DFT results

When Ba3FeW2O12 (No. 15) is calculated with r2SCAN, the net magnetization is 0.0 μB per atom.
We ran r2SCAN on Ca5Ga6O14 (No. 36) and found that its net magnetization is 0.0 μB per atom.
When Ni4TiGe3O12 (No. 148) is calculated with r2SCAN, the net magnetization is 0.0 μB per atom.
When La4CrTiRu2O12 (No. 14) is calculated with r2SCAN (remark: the magnetic order is undecided), the net magnetization is 0.0 μB per atom.
When AgZn6AlTe2S6 (No. 31) is calculated with r2SCAN, the net magnetization is 0.0 μB per atom.
When Y12Bi3RhSe8 (C2/m) is calculated with r2SCAN, the net magnetization is 0.0 μB per atom.
When MnFe3Si4 (Im-3m) is calculated with r2SCAN, the net magnetization is 0.0 μB per atom.
We ran r2SCAN on ReIr3 (No. 194) and found that its net magnetization is 0.0 μB per atom.
We ran r2SCAN on LaNiGa2 (Cmcm) and found that its net magnetization is 0.0 μB per atom.
We ran r²SCAN+U+rVV10 on Cu2RuO5 (I4mm) and found that its net magnetization is 0.0 μB per atom.
When α-titanium nitride iodide is calculated with rev-vdW-DF2, the net magnetization is 0.0 μB per atom.
We ran r²SCAN+rVV10 on ZnBeGe2N4 (No. 82) and found that its net magnetization is 0.0 μB per atom.
We ran r2SCAN on Sc2Zr3HgB8Bi (P3m1) and found that its net magnetization is 0.0 μB per atom.
We ran r2SCAN on YZr3N4 (No. 194) and found that its net magnetization is 0.0 μB per atom.
We ran r2SCAN on Zn4Ga6O12S (No. 217) and found that its net magnetization is 0.0 μB per atom.
We ran r2SCAN on Sc12Ti12Ta8C31 (Pm-3m) (remark: the magnetic order is undecided) and found that its net magnetization is 0.0 μB per atom.
We ran r2SCAN on CsCuAu4 (No. 65) and found that its net magnetization is 0.0 μB per atom.
We ran r2SCAN on Hf18Si19 (Pmma) and found that its net magnetization is 0.0 μB per atom.
We ran r2SCAN on Gd6MnO12 (No. 148) and found that its net magnetization is 2.3 μB per atom.
We ran HSE06 on MgZnPtO4 (No. 74) and found that its net magnetization is 0.0 μB per atom.
We ran optB88-vdW on Li14Pt5B10C10 (No. 166) and found that its net magnetization is 0.0 μB per atom.
When zinc metagermanate (ZnGeO3) (No. 55) is calculated with r²SCAN+rVV10, the net magnetization is 0.0 μB per atom.
We ran HSEsol on Ga5IrSi3O15 (No. 11) and found that its net magnetization is 0.0 μB per atom.
When Co3Pt4 (No. 166) is calculated with r2SCAN, the net magnetization is 0.0 μB per atom.
We ran r²SCAN+rVV10 on SrY2Al2Ge2Te3 (No. 8) and found that its net magnetization is 0.0 μB per atom.
When FeCoSb (F-43m) is calculated with r2SCAN, the net magnetization is 1.3 μB per atom.
We ran r2SCAN on Sr2MgHfO5 (No. 46) and found that its net magnetization is 0.0 μB per atom.
We ran r²SCAN+rVV10 on CaPbCdF6 (No. 156) and found that its net magnetization is 0.0 μB per atom.
We ran r2SCAN on Ti2Nb2Al4Si2C9 (P-3m1) and found that its net magnetization is 0.0 μB per atom.
We ran r²SCAN+U+rVV10 on CuSi2O5 (P2/m) (remark: the magnetic order is undecided) and found that its net magnetization is 0.1 μB per atom.
We ran HSE06+D3 on InNHBr (No. 31) and found that its net magnetization is 0.0 μB per atom.
When BaTi6O12 (I4/m) is calculated with r²SCAN+U (remark: the magnetic order is undecided), the net magnetization is 0.1 μB per atom.